Crystal	Space group	Case	Functional	Result
barium hafnium sulfide (BaHfS₃)	No. 63	Hfᵢ[0] defect, 30-atom cell, from the pure elements	r2SCAN	E_f 0.1 eV
Mg2SeTe	I-42d	-	HISS	computed smallest valence-to-conduction band gap at the same k-point 3.624 eV
TaSn₂S₄Se₂	-	Te_S defect (next to 3 Sn) in a sheet, 1 in 12	PBEsol	substitution energy 0.7 eV
Pd₅CuSn₂	No. 55	-	r2SCAN	lattice constant a 5.605 Å; unit-cell edge length b 11.15 Å; unit-cell parameter c 4.019 Å